DFT results

[r2SCAN+rVV10] Be7AlAsTe7 in Pmm2: bulk modulus B0 = 63 GPa
[r²SCAN] Nb4O9(O2) in No. 1: bulk modulus B0 = 79 GPa
[GGA-PBEsol] CuNb4S8 in No. 216: bulk modulus B0 = 91 GPa
[r²SCAN] NaNi34Zn23GaGe5 in Cmmm: bulk modulus B0 = 167 GPa
[r²SCAN] Ba25SnF54 in No. 1: bulk modulus B0 = 53 GPa
[r²SCAN] HgMnTeO6 in No. 149: bulk modulus B0 = 130 GPa
[r²SCAN] Ru5Rh7 in No. 166: bulk modulus B0 = 303 GPa
[r²SCAN] LaMg2TaN4 in I-42m: bulk modulus B0 = 119 GPa